## (010) Ba2CaWO6 surface in C2/m, #12, 8.8 Å thick
r2SCAN results
mean NN distance: 2.118 Å
film thickness measured between the outermost atomic centers: 8.456 Å
minimum interatomic distance: 1.814 Å